Calculated properties

A random alloy of Bi2Te1.467Se1.533 (R-3m) was studied in HSE06 hybrid DFT, where its calculated band gap bowing parameter equals 0.42 eV.
A random substitutional alloy of Sb0.429Bi3.571GeTe7 (P-3m1) was studied in HSE06 hybrid DFT, where its calculated band gap bowing parameter equals -0.01 eV.
Within HSE06 hybrid DFT, a random substitutional alloy of CdSi0.75Ge0.25As2 (I-42d) is found to have a calculated band gap bowing parameter of 0.18 eV.